First-principles data

## 3R beta-CuCNS (R3m), aluminum at the carbon position (Al_C), 1 out of 13
HSE results
computed gap between the highest occupied and lowest unoccupied levels: 1.689 eV
total spin moment per cell: 1 μ_B
largest on-site spin moment: 0.461 μ_B

## stannite Cu2CdSnS4 (I-42m), silver at the copper position (Ag_Cu), 1 out of 8
GW (G₀W₀@HSE06) results
computed gap between the highest occupied and lowest unoccupied levels: 0.732 eV

## UMnO4 (Imma)
HSE results
computed gap between the highest occupied and lowest unoccupied levels: 1.078 eV
largest on-site spin moment: 4.447 μ_B

## Ga4PAs2Sb (Amm2), carbon at the phosphorus position (C_P), 1 out of 4
HSE results
computed gap between the highest occupied and lowest unoccupied levels: 0.000 eV

## inverse perovskite Ti3InN, germanium at the indium position (Ge_In), dopant: Ge, 25%
HSE results
computed gap between the highest occupied and lowest unoccupied levels: 0.000 eV

## FeSi-type RuGe, tin at the germanium position (Sn_Ge), dopant: Sn, 6.25%
GGA-PBEsol results
computed gap between the highest occupied and lowest unoccupied levels: 0.101 eV

## SnGe5SSe5 (Pm)
DFT-LDA results
computed gap between the highest occupied and lowest unoccupied levels: 0.124 eV

## kesterite Cu2ZnSnSe4, molybdenum at the copper position (Mo_Cu) (site 1 of 2), 1 out of 8
v2-sregTM results
computed gap between the highest occupied and lowest unoccupied levels: 0.000 eV

## Sn5Ge3Si4 (P1)
DFT-LDA results
computed gap between the highest occupied and lowest unoccupied levels: 0.000 eV

## AgPd2AuO4 (P2/m)
r²SCAN results
computed gap between the highest occupied and lowest unoccupied levels: 0.000 eV

## Cu2CdGeTe4 (I-42m), Y substituting for Cd, 1 in 4
HSE results
computed gap between the highest occupied and lowest unoccupied levels: 0.000 eV

## WMo3Se8 (P-6m2), P substituting for Se (site 3 of 4), 12.5% P
DFT-LDA results
computed gap between the highest occupied and lowest unoccupied levels: 0.000 eV

## Sc2CrSbO8 (Cmmm), hafnium at the scandium position (Hf_Sc), 1 out of 8
HSE results
computed gap between the highest occupied and lowest unoccupied levels: 0.000 eV
total spin moment per cell: 5 μ_B
largest on-site spin moment: 1.793 μ_B

## PbSnSSe (Cm), P substituting for S (site 1 of 2), 1 in 9
HSE results
computed gap between the highest occupied and lowest unoccupied levels: 0.000 eV

## Mg3Cd2ZnS6 (P3m1), gallium at the zinc position (Ga_Zn), 1 out of 4
DD-RSH-CAM results
computed gap between the highest occupied and lowest unoccupied levels: 0.000 eV

## monoclinic Cu2SiS3, vanadium at the silicon position, dopant: V, 25%
r²SCAN results
computed gap between the highest occupied and lowest unoccupied levels: 0.115 eV

## CdIn2GeN4 (I-42m)
TPSS results
computed gap between the highest occupied and lowest unoccupied levels: 0.065 eV

## CdHg5S2Te4 (P3m1), selenium at the tellurium position (Se_Te) (site 3 of 4), 1 out of 12
N12-SX results
computed gap between the highest occupied and lowest unoccupied levels: 0.000 eV

## SiGe (Imm2), neutral vacant silicon site (Va_Si) (site 5 of 5), calculated in a cell of 32 atoms
r²SCAN results
computed gap between the highest occupied and lowest unoccupied levels: 0.000 eV

## nevskite (BiSe) (P-3m1), Ta substituting for Bi (site 1 of 3), 1 in 18
rev-vdW-DF2 results
remark: doubtful: the moment doesn't fit the electron count, so bands are partly filled on this k-mesh
computed gap between the highest occupied and lowest unoccupied levels: 0.000 eV

## Cs7Fe4F15 (P21/c)
PBE0 results
computed gap between the highest occupied and lowest unoccupied levels: 4.005 eV
largest on-site spin moment: 3.566 μ_B

## Ag2SnTe3 (Cc), antimony at the tellurium position (Sb_Te) (site 3 of 3), dopant: Sb, 5.56%
GGA-PBEsol results
computed gap between the highest occupied and lowest unoccupied levels: 0.000 eV

## Ga8Te4SeS3 (Pm), bromine at the tellurium position (Br_Te) (site 4 of 4), 1 out of 8
r2SCAN+D4 results
computed gap between the highest occupied and lowest unoccupied levels: 0.000 eV

## NaMnSi2O6 (C2/c), neutral vacant sodium site (Va_Na), calculated in a cell of 40 atoms
r2SCAN+rVV10 results
computed gap between the highest occupied and lowest unoccupied levels: 0.385 eV